First-principles data

## reaction Sc(MeCp)2* → Sc(cyclo[C(CH2)CHCHCHCH])(MeCp)* + H* on Al/Sc-terminated Al3Sc(111)
RPBE//rev-vdW-DF2 results
remark: this method puts whole depositions too far uphill
ΔE_rxn (species adsorbed separately): 0.13 eV

## alpha-AlF3 (01-12), 5-fold coordinated site, reaction Al(NMe2)2* + F* + HNMe2(g) → Al(NMe2)3* + HF(g) at a top Al atom (originally bonded to 5 F), 1.92 nm² supercell
r2SCAN+rVV10 results
remark: not checked against measurements; a state may be metastable
ligand-uptake reaction energy: 1.39 eV

## cyclo-CH(SiH)CHCHCHCH adsorbed on the Co/Si-terminated CoSi2(110) surface
rev-vdW-DF2 results
net Bader charge of the adsorbate: -0.95 e
ΔΦ (after minus before adsorption) at one adsorbate per 1.21 nm²: -0.66 eV
highest harmonic wavenumber of the adsorbate: 3091 cm^-1

## TaF4 adsorbed on Si-terminated TaSi2(10-12)
optB88-vdW//rev-vdW-DF2 results
remark: the same calculation in rev-vdW-DF2 missed its lab check on binding energies
G_ads (harmonic), 10 Pa, 200 °C: -1.01 eV
G_ads (harmonic), 10 Pa, 300 °C: -0.74 eV
G_ads (harmonic), 10 Pa, 400 °C: -0.47 eV

## low-cristobalite SiO2 (101) facet terminated by single silanols at 4.9/nm², Cl atom (in C2H5Cl3Ta; bonded to Ta; accepting an H bond from O; one of 3 alike) of the adsorbed product of the step O-TaCl4* + BEt3 → O-TaEtCl3* + BEt2Cl (earlier: TaCl5 binds at O-H and loses Cl as HCl), surface coverage 0.61 nm⁻²
r2SCAN+rVV10 results
remark: the product may have lower forms
bond length d(Cl-Ta): 2.36 angstrom
H···acceptor distance of the hydrogen bond accepted from O: 2.28 angstrom
vertical position with respect to the top non-H surface atom prior to adsorption: 1.1 angstrom

## gas-phase dissociative ionization e⁻ + ZnH(tBu) → Zn(tBu)⁺ + H + 2 e⁻
PBE0-D3(BJ)//ωB97X-D3(BJ) results
remark: not checked against measurements
thermodynamic threshold energy at 0 K: 9.58 eV

## free-standing (001) slab of tetragonal (P42/nmc) HfO2 with 6 cation layers, reference cell for hkl: 3.6 × 3.6 × 5.2 Å, adsorbate loading per face: 4 H2O per 25 Å²
r2SCAN+rVV10 results
remark: not checked against measurements; the film left that phase as it relaxed, and what it became depends on the search; some molecules are loosely bound and turn easily; sensitive to the arrangement of H
mean Bader charge of H2O bound to no cations (at the face with the higher vacuum level): 0.00 e

## the reaction Mo(Cp)* → Mo* + (Cp)* on Mo(110) precovered with 10.7 O per nm², 1.12 nm² cell
optB88-vdW//rev-vdW-DF2 results
remark: the same calculation in rev-vdW-DF2 missed its lab check on clean surfaces' barriers; the layer has a lower arrangement that the search missed; the saddle has no imaginary mode on a rigid slab; the layer rearranges into a higher form than its reference, and a lower one may exist; DFT didn't follow the whole path; it binds differently on the clean surface
change in transition-state energy from the clean surface, with both energies relative to the gas: 2.77 eV

## first transition state in the aqueous cleavage of the B-O bond of B(OH)2-OSi(OH)3 (a cluster model of borosilicate glass) by OH⁻ with N(CH3)4⁺, 3 further explicit waters, etchant at 1 mol/L, its parts already together, associative path; at this point: B-O forms and H transfer
B3LYP-D4/C-PCM results
interatomic distance r(B-O) for the bond to the departing group: 1.402 angstrom
absolute value of the imaginary frequency: 240 cm^-1
length of the forming B–O bond: 1.923 angstrom
angle of the bond being formed to the leaving-group bond: 99 deg

## 3C-SiC (space group F-43m), C-site Ta, 1×10²⁰ cm⁻³ defects in the +3 charge state, Ta displaced on relaxation into an interstitial–vacancy-like pair, without phonon–carrier scattering
PBEsol (partly with r2SCAN force constants) + T-matrix and Boltzmann transport results
remark: the same calculation in r2SCAN missed its lab check on dopants that give free carriers; the defect's scattering is probably a little low
average phonon-defect relaxation rate 1/τ at 2 THz, force-constant change only: 0.81 ns⁻¹
average phonon-defect relaxation rate 1/τ at 3 THz, force-constant change only: 5.4 ns⁻¹
average phonon-defect relaxation rate 1/τ at 4 THz, force-constant change only: 29 ns⁻¹
average phonon-defect relaxation rate 1/τ at 6 THz, force-constant change only: 250 ns⁻¹
average phonon-defect relaxation rate 1/τ at 8 THz, force-constant change only: 200 ns⁻¹
average phonon-defect relaxation rate 1/τ at 12 THz, force-constant change only: 230 ns⁻¹

## (20-21) twin grain boundary in WC-structured WC
RPBE results
remark: not checked against measurements
specific grain boundary energy: 2.501 J m⁻²

## amorphous InGaZnO4 (cooled at 3 K/ps), Zn atom (bonded to 4 O; 3.43 Å from the defect) at an O vacancy holding two H (charge +2; as one H on metal and a hydroxyl; the missing O was bonded to 2 In and 1 Zn; nearest metals In at 2.1 Å, Zn at 2.1 Å, In at 2.2 Å, Ga at 2.9 Å and Zn at 3.4 Å)
r2SCAN results
remark: such values missed their lab check; a learned potential made the glass
⁶⁷Zn quadrupole coupling constant (C_Q): -21.9 MHz
asymmetry ηQ of the quadrupole coupling tensor: 0.78

## clean W(110) surface, Mo(CO)6 adsorbed on a full inhibitor layer of ethanol (bound by EtOH → C2H5O* + ½ H2; 6.7 per nm²), 1.48 nm² supercell, gas pressure 10 Pa
transition-state theory on r2SCAN+rVV10 results
remark: not checked against measurements; it binds more strongly between the inhibitors; with estimated vibrations
log10 of the equilibrium fractional coverage by the intact molecule at 250 °C, ignoring reactions: -9.3

## wurtzite CdS (space group P63mc), interstitial O
r2SCAN+rVV10 with HSE06 band edges results
remark: a lower state may be missing
(0/+) donor level above the valence band: 0.56 eV
(0/+) donor level below the conduction band: 1.66 eV

## CoSi (space group P213), free-standing 0.66 nm thick (100) film, 12 atomic planes, top and bottom both Co/Si-terminated, each 0.87 Å from the next Co/Si layer inward as cut, ordered overlayer of 5.2 O adatoms per nm² on the upper surface
RPBE on rescaled r2SCAN geometries results
remark: not checked against measurements
adsorption energy per O atom relative to ½ O2 (negative = bound, no ZPE): -2.37 eV

## Ru at the coincidence interface of Mo(110) with O-terminated α-quartz SiO2(0001), substituting on the most open Mo site, one solute atom per 1.19 nm², matched at 17:6 surface cells, rotated by 4.7°, SiO2 strained by -0.9% and -4.3%
r2SCAN results
remark: not checked against measurements; an idealized interface, with no sites tried inside the SiO2; the partner has distorted
energy of the segregated solute minus that of the solute on a substitutional site in bulk Mo: -0.16 eV